Simulation summary

- PbGe5 in P63mc, #186: r2SCAN meta-GGA ρ 6.157 g/cm^3, ⟨d_NN⟩ 2.507 Å, cell parameter a 4.139 Å, unit-cell parameter c 20.74 Å, ⟨d_NN⟩ (Pb site, 4-fold coordination) 2.666 Å